transition-state theory on rev-vdW-DF2//r2SCAN+rVV10 predicts that the reaction Ru(tmm)(CO)3 → Ru(tmm)(CO)2* + CO (Ru(tmm)(CO)3 = tricarbonyl(trimethylenemethane)ruthenium) at a full inhibitor layer of (dimethylamino)trimethylsilane (bound by SiMe3(NMe2) + H* → SiC3H9* + C2H7N; 2.5 per nm²) on disordered RuO2 layer on Ru(0001), with 3.8 OH per nm² (a model of ruthenium's native oxide) (1.57 nm² cell, gas at 10 Pa) (remark: not checked against measurements; a surface atom is drawn up, over an unknown barrier; from a constrained structure, not a true saddle; its electronic state is in doubt; one patch of a glass that a learned potential made; the true top may be higher; with estimated vibrations) has a log10 of the net rate per site in s⁻¹ at 150 °C, ignoring competing reactions of -23.8, a log10 of the net rate per site in s⁻¹ at 250 °C, ignoring competing reactions of -19.5 and a log10 of the net rate per site in s⁻¹ at 350 °C, ignoring competing reactions of -16.5. ωB97M(2)//PBE0-D3(BJ) predicts that the gas-phase reaction V(NtBu)(OEt)3 → V(NtBu)(OEt)2 + OEt (remark: not checked against measurements) has a bond dissociation enthalpy, ΔH_298 of 385.6 kJ mol⁻¹. r2SCAN+rVV10//rev-vdW-DF2 gives the elementary step TiCl4* → TiCl3* + Cl* on the Al-terminated (110) surface of γ-TiAl (remark: the same calculation in rev-vdW-DF2 missed its lab check; the slab's lower magnetic state isn't used) an ETS − EIS, with the adsorbed reactant as initial state of 0.66 eV and a TS energy vs. gas-phase reactant of -1.97 eV. PBE0-D3(BJ)//ωB97X-D3(BJ) gives gaseous W(PF3) (name: (trifluorophosphine)tungsten) (remark: a ground state's spin is unsure) an electronic energy of the S = 3 state relative to the S = 2 state of 0.02 eV. r2SCAN-D4/SMD//B3LYP-D4 gives Si–N bond cleavage in the silicon oxynitride cluster model Si(OSiH3)2(OH)-NHSiH3 by HF2⁻ in aqueous solution (associative pathway, 3 additional explicit waters, etchant concentration 1 mol/L) (remark: this method missed its lab check; the change with temperature is unreliable; a lower path may exist; ωB97M-V's Si-N barriers are far below those from measured etch rates) a log10 of the Eyring rate constant per bond (s⁻¹) at 80 °C and 1 M etchant of 3.9. HSE06 predicts that As on O's site in β-Ga2O3 (C2/m) (on the O site with 3 Ga neighbours at a mean 1.91 Å, net spin 1 μB at charge 0 and 0 μB at charge -1) (remark: one charge is never the lowest (negative U); such energies were too low in their lab check) has a vertical transition energy for radiative electron capture, initial charge state 0 of 0.22 eV and a vertical electron photoionization energy of the defect in charge state -1 of 2.34 eV. r2SCAN + SOC predicts that trigonal PtTe2 (platinum ditelluride) (P-3m1) (r²SCAN geometry) (remark: without dispersion, so weakly bound layers or chains may lie too far apart) has a ballistic conductance per unit area across the (0001) plane of 0.328 ×10¹⁵ S/m², a ballistic conductance per unit area across the (10-10) plane of 0.306 ×10¹⁵ S/m², a ballistic conductance per unit area across the (11-20) plane of 0.309 ×10¹⁵ S/m² and a ballistic conductance per unit area across the (10-11) plane of 0.309 ×10¹⁵ S/m². rev-vdW-DF2 predicts that SiClOCH(CH2N(CH3)2)(CH3) adsorbed on Si-terminated NiSi2(111) has a closest N(ads)–Si(surf) contact of 2.15 Å, a closest O(ads)–Si(surf) contact of 1.89 Å, a nearest-neighbor distance from adsorbate Si to surface Si of 2.38 Å, a closest Si(ads)–Ni(surf) contact of 2.43 Å, a max. C-C bond length (adsorbate) of 1.53 Å and a longest C-N bond length in the adsorbate of 1.50 Å. LDA predicts that wurtzite-type GaN containing Ti at 12.5% of cation sites and charge-balancing cation vacancies at 4.17% of cation sites (fully relaxed, one Ga40Ti6N48 SQS, uniform switching through the layered hexagonal (P6_3/mmc) structure) (remark: the same calculation in r2SCAN+rVV10 missed its lab check; real films switch at far lower fields) has an intrinsic coercive field from the maximum slope of the switching path, forward of 29.4 MV/cm and an intrinsic coercive field for backward switching, from the steepest slope of the energy path of 26.4 MV/cm. r2SCAN on r2SCAN+rVV10 geometries predicts that a freestanding (100)-oriented rutile SnO2 (P42/mnm) film 6 cation layers thick ((2×1) cell, 2 NH3(ads)/30 Å² on each side) (remark: not checked against measurements; sensitive to the arrangement of H) has a size of the vacuum-level shift from one face to the other of 0.00 eV. PBEsol ΔSCF on r2SCAN+rVV10 geometries gives a surface Ta atom (bonded to 5 N, and to Cl of the adsorbate; 0.7 Å below the adsorbate-free surface's top heavy atom) beside intact adsorbed SiMe3Cl on uncovered, distorted (100) face of TaN in its cubic phase (adsorbate coverage of 0.65 per nm²) (remark: its lab check passed, but had no case like this; the thin slab distorts; the surface is metastable, as it has a lower form; the slab is probably too thin, so it may be 0.4 eV off; at best metastable, as a reacted form is lower) a ΔEB(Ta 4f7/2) relative to the substrate line of -0.07 eV. r2SCAN+rVV10//rev-vdW-DF2 gives an adlayer of acac on the Co/Si-terminated CoSi2(110) surface (1.62 nm² cell, acac: acetylacetonate) (remark: not checked against measurements; the surface itself rearranges) a coverage-dependent average formation energy per adsorbate, θ = 4.9 nm⁻², relative to CH4, H2O and H2 in the gas phase of 5.66 eV. r2SCAN+rVV10//rev-vdW-DF2 gives the elementary step SiBrN(CH3)2* + * → SiN(CH3)2* + Br* on TaSi2(10-12) with Si termination (remark: not checked against measurements) an energy change of the surface reaction, each species adsorbed on its own of -0.25 eV. scalar-relativistic r2SCAN gives the Li–Na pair (neutral atoms, isolated) (different orbitals for different spins, lowest state found) a number of excess majority-spin electrons at a distance of 1.2 Å of 0.00, a number of excess majority-spin electrons at a distance of 1.3 Å of 0.00, a number of excess majority-spin electrons at a distance of 1.4 Å of 0.00, a number of excess majority-spin electrons at a distance of 1.5 Å of 0.00, a number of excess majority-spin electrons at a distance of 1.6 Å of 0.00 and a number of excess majority-spin electrons at a distance of 1.8 Å of 0.00. HSE06 on r2SCAN geometries gives an O atom (bonded to 1 In, 2 Ga and 1 Zn; 2.82 Å from the defect) at an O vacancy (charge 0; the missing O was bonded to 1 In, 1 Ga and 1 Zn; nearest metals Ga at 1.5 Å, Zn at 1.8 Å, In at 1.8 Å, In at 3.4 Å and Zn at 3.4 Å) in amorphous phase of InGaZnO4 (3 K/ps quench) (remark: such values missed their lab check; a learned potential made the glass) a ¹⁷O quadrupolar coupling constant C_Q of 2.63 MHz. r2SCAN predicts that a Zn atom (neighbours O at 1.98, 2.00 and 2.02 Å; H at 1.59 Å; nearest metal In at 2.87 Å; 1.59 Å from the defect) at an O vacancy holding one H (charge +1; as H on metal; the missing O was bonded to 1 In and 2 Zn; nearest metals Zn at 2.0 Å, Zn at 2.2 Å, In at 2.5 Å, Zn at 3.0 Å and In at 3.1 Å) in amorphous In-Ga-Zn oxide (In:Ga:Zn = 2:1:3) (remark: not checked against measurements; a learned potential made the glass; without the cell's charged background, about 0.2 eV higher per unit of positive charge; with the core hole its sign may differ) has an initial-state contribution to the Zn 1s binding energy shift from the average over Zn atoms in the defect-free film of 0.75 eV and a defect-induced initial-state shift in the Zn 1s binding energy of the same atom of -0.50 eV. HSE06 (partly with r2SCAN force constants) + T-matrix and Boltzmann transport gives Al replacing Hf in m-hafnium oxide (defects of charge -1, no scattering by free electrons or holes, mean over crystal directions) (remark: the same calculation in r2SCAN missed its lab check on dopants that give free carriers; the defect's scattering is probably a little low; the host's anharmonic force constants fit less well than usual) a concentration of defects at which the phonon thermal conductivity at 300 K falls by 10% of 6e+19 cm^-3 and a concentration of defects at which the phonon thermal conductivity at 300 K falls by 50% of 9.1e+20 cm^-3. RPBE predicts that an unbroken, regular Si-O bond in the vicinity of the a-SiO2-on-a-InGaZnO4 interface (model no. 2) (0.8 Å into the amorphous SiO2 from interface 2, total charge 0, reaction: Si-O + H2O → Si-OH + H-O) (remark: one path at one site in one model; an end point may not be fully relaxed; more than one step, with one saddle converged; no saddle lies above both ends; not checked against measurements) has a forward barrier height of 0.80 eV. r2SCAN gives an O atom (neighbours Zn at 1.91 Å (which has 4 O), Zn at 1.99 Å (4 O), Zn at 2.06 Å (4 O), In at 2.17 Å (6 O)) in amorphous multicomponent oxide with In, Ga and Zn cations in a mole ratio of 1:1:4 (quenched structure 2, no defects) (remark: not checked against measurements; a learned potential made the glass) an initial-state contribution to the O 1s binding energy shift from the average over O atoms in the defect-free film of 0.32 eV. scalar-relativistic MP2 predicts that the Cl–Ti pair (neutral atoms, isolated) (lowest-energy state found, with respect to the isolated atoms) (remark: not checked against measurements) has a potential energy of interaction with the atoms 0.5 Å apart of 821.2 eV, a potential energy of interaction with the atoms 0.6 Å apart of 492.5 eV, a potential energy of interaction with the atoms 0.7 Å apart of 310.9 eV, a potential energy of interaction with the atoms 0.8 Å apart of 190.4 eV, a potential energy of interaction with the atoms 0.9 Å apart of 115.5 eV and a potential energy of interaction with the atoms 1 Å apart of 72.31 eV. LDA predicts that polar orthorhombic (Pca21) Hf0.5Zr0.5O2 with Ce on 6.25% of the cation sites ((001) film at -1% biaxial strain, one quasi-random Hf15Zr15Ce2O64 cell, uniform polarization reversal through the tetragonal structure) (remark: the same calculation in r2SCAN+rVV10 missed its lab check; real films switch at far lower fields) has an intrinsic coercive field from the maximum slope of the switching path, forward of 11.8 MV/cm and an intrinsic coercive field for backward switching, from the steepest slope of the energy path of 11.2 MV/cm. rev-vdW-DF2//r2SCAN+rVV10 gives the removal of one surface atom as SiCl(g) on initially bare Si(100), with buckled dimers (p(2×2)), after adsorbing 5.1 Cl per nm² (1.18 nm² cell) (remark: not checked against measurements; an upper bound) a ΔE_removal at the most favorable site found, with any ligands drawn from the surface of 5.60 eV. ωB97M-V/SMD//B3LYP-D4 gives HF-mediated Al–N bond scission in aqueous [Al(OH)3–NH2]⁻ (cluster model for AlN in alkaline media) (1 M etchant, 3 more waters treated explicitly, bond from the metal to the incoming group forms first) (remark: this method missed its lab check; the metal has fewer neighbors than in many solids, so may react far more easily than its film; the metal may hold too few waters; ωB97M-V's barriers on metals are below measured ones) a gas-phase electronic contribution to ΔG‡ at 25 °C of 46.9 kJ mol⁻¹, a continuum solvation correction ΔΔG_solv to the free-energy barrier at 25 °C of -24.3 kJ mol⁻¹, a ZPE part of the Gibbs barrier (25 °C) of -7.8 kJ mol⁻¹, a thermal contribution to the activation enthalpy (excluding zero-point energy) at 25 °C of 2.0 kJ mol⁻¹ and an entropic barrier −TΔS‡ at 25 °C of -5.2 kJ mol⁻¹. PBE0-D3(BJ) gives gaseous [La(SMe)3]2 a dipole moment of 0.01 D, an orbital energy of the HOMO of -6.47 eV, a computed ΔE_HOMO-LUMO of 4.77 eV, a ZPVE of 612.9 kJ mol⁻¹, a S° at T = 298 K of 766 J/(mol K) and a strongest infrared absorption peak, harmonic wavenumber of 306 cm⁻¹.